Simulation summary

| Formula | System | Theory | Remark | Electronic reaction energy ΔE_r [eV] | ΔG at 200 °C with each gas at 1 bar [eV] | ΔG at 300 °C with each gas at 1 bar [eV] | ΔG at 400 °C with each gas at 1 bar [eV] |
|---|---|---|---|---|---|---|---|
| reaction MoOCl4(g) + 5 SiH3Cl(g) → MoSi2(s) + 2 SiCl2(g) + SiO(g) + 5 H2(g) + 5 HCl(g) | - | r²SCAN+rVV10//rev-vdW-DF2 | this method missed its lab check, putting depositions too far uphill | 4.72 | 0.27 | -0.58 | -1.44 |
| reaction Co(Me-amd)2(g) → Co(s) + 2 CH3CN(g) + 2 HCN(g) + H2(g) + 2 CH4(g) | Me-amd: N,N'-dimethylacetamidinate | optB88-vdW//rev-vdW-DF2 | this method missed its lab check, putting depositions too far uphill | 2.43 | -2.26 | -3.09 | -3.93 |